Calculated properties

formula & space group & case & functional & remark & result \\
\hline
triclinic MoS3 & P-1 & - & r²SCAN & - & calculated density 3.64 g/cc; energy above the convex hull of competing phases 4 meV atom⁻¹; E_coh 4.35 eV atom⁻¹ \\
triclinic AgNiFe9F30 & P-1 & (010) face & r2SCAN+U & may be polar & E_surf 0.74 J m⁻² \\